{"formula": "RbLi2Br2Cl", "sg": "No. 44", "xc": "hybrid DFT (HSE06)", "ρ_calc [g/cm³]": 3.092, "avg. NN distance rNN [Å]": 2.667, "mean separation ⟨d⟩ between chlorine and its 2 closest neighbors [Å]": 2.474, "mean separation ⟨d⟩ between bromine and its 2 closest neighbors [Å]": 2.556}
{"formula": "Sr-Zn-Al compound SrZn2Al5", "sg": "No. 71", "xc": "DFT (r2SCAN)", "atomic volume [Å³ per atom]": 19.1}